DFT results

Within DFT-r2SCAN, an unsupported (111) film with a thickness of 1.93 nm, made of tantalum carbide (#225) (15 atomic layers, both faces Ta-terminated, 300 K, current along [1-21]) (remark: not checked against measurements) is found to have a ballistic electrical conductance per unit transverse length of 12.6 G₀/nm, a ballistic Landauer conductance per cross-sectional area G/A of 0.505 ×10¹⁵ S/m², a bulk-normalized ballistic conductance per area of 0.456 and a bulk-normalized conductivity (CRTA, same τ as bulk) of 0.251. Within PBEsol on rescaled r²SCAN geometries, an unsupported (10-10) film with a thickness of 0.44 nm, made of ditantalum nitride (#164) (5 atomic layers, both faces Ta-terminated and cut 0.89 Å above the next Ta layer, 300 K, current along [0001]) (remark: not checked against measurements) is found to have a ballistic electrical conductance per unit transverse length of 5.80 G₀/nm, a ballistic Landauer conductance per cross-sectional area G/A of 1.02 ×10¹⁵ S/m², a bulk-normalized ballistic conductance per area of 1.12 and a bulk-normalized conductivity (CRTA, same τ as bulk) of 0.385. An unsupported (001) film with a thickness of 1.17 nm, made of tantalum arsenide (#109) (8 atomic layers, unlike faces with the top one Ta-terminated, with 8.4 H atoms/nm² adsorbed in an ordered layer on the top face, 300 K, current along the more conductive in-plane <100> axis) was studied in RPBE on rescaled r²SCAN geometries (remark: not checked against measurements), where its ballistic electrical conductance per unit transverse length equals 6.65 G₀/nm, its ballistic Landauer conductance per cross-sectional area G/A equals 0.435 ×10¹⁵ S/m², its bulk-normalized ballistic conductance per area equals 10.8 and its bulk-normalized conductivity (CRTA, same τ as bulk) equals 8.39. Within PBEsol on rescaled r²SCAN geometries, an unsupported (11-20) film with a thickness of 0.65 nm, made of molybdenum phosphide (#187) (4 atomic layers, with 5.6 N atoms/nm² adsorbed in an ordered layer on the top face, 300 K, current along [1-100]) (remark: not checked against measurements; functionals differ widely on its moments) is found to have a ballistic electrical conductance per unit transverse length of 3.10 G₀/nm, a ballistic Landauer conductance per cross-sectional area G/A of 0.374 ×10¹⁵ S/m², a bulk-normalized ballistic conductance per area of 0.603, a bulk-normalized conductivity (CRTA, same τ as bulk) of 0.198, a ratio of majority-spin to total ballistic conductance of 47 % and a fraction of the adsorbate-free film's ballistic conductance along the same lattice direction of 0.960.